At the PBE0-1/3 level, Hg$_{4}$Se$_{3}$Te [No. 25] (remark: doubtful: the k-points may have missed a band edge, or a crossing of bands) shows a calculated smallest direct gap of 0.492 eV.